trigonal HfSn3S4Se4 (P3m1), Vac_Sn^{0} (site 1 of 3), 36-atom simulation cell, with respect to the elemental phases by vdW-DF2 (remark: doubtful: it includes the strain energy of another functional's geometry) => formation energy 1.17 eV
tetragonal ScPt2Zn (I4/mmm), Sc_Pt^{0}, 32-atom simulation cell, with respect to the elemental phases by r2SCAN+SOC => formation energy 1.49 eV
tetragonal IrZnGa4 (I4/mcm), Vac_Ir^{0}, 24-atom simulation cell, with respect to the elemental phases by vdW-DF (remark: doubtful: it includes the strain energy of another functional's geometry) => formation energy 1.18 eV
SrCaGaSi (Amm2), neutral Si-on-Ga antisite, 28-atom cell, from the pure elements by HSE06 (remark: doubtful: it includes the strain energy of another functional's geometry) => formation energy -0.06 eV
monoclinic Ba2CN2BrI (Cm), C_Br^{0}, 28-atom simulation cell, with respect to the elemental phases by HSE06 => formation energy 7.97 eV
La2Pt8P (Cm), neutral Pt vacancy (site 1 of 5), 33-atom cell, from the pure elements by r²SCAN => formation energy 1.44 eV
triclinic In4Ga3As7 (P1), Vac_In^{0} (site 3 of 4), 28-atom simulation cell, with respect to the elemental phases by PBEsol => formation energy 3.00 eV
monoclinic MgAgF4 (P21/c), Mg_Ag^{0}, 24-atom simulation cell, with respect to the elemental phases by MACE-MPA-0 (machine-learned potential) => formation energy -6.87 eV
monoclinic CoPdAs6 (C2/m), Vac_As^{0} (site 2 of 4), 32-atom simulation cell, with respect to the elemental phases by HSE06 (remark: doubtful: it includes the strain energy of another functional's geometry) => formation energy 2.05 eV
TiPt2S2Se4 (P-3m1), neutral Ti-on-Pt antisite, 36-atom cell, from the pure elements by vdW-DF2 (remark: doubtful: it includes the strain energy of another functional's geometry) => formation energy -2.67 eV
orthorhombic Sc6ZnAl5 (Cmmm), Vac_Sc^{0} (14-fold site), 36-atom simulation cell, with respect to the elemental phases by HSE06 (remark: doubtful: it includes the strain energy of another functional's geometry) => formation energy 1.66 eV
Pd3Ag2Al (C2/m), neutral Ag vacancy (site 2 of 3), 36-atom cell, from the pure elements by PBEsol => formation energy 0.65 eV